Computed values

r²SCAN+rVV10 gives tetragonal As2 Cs1 Rh2 (space group #139) a volume of 23.4 Å3/atom.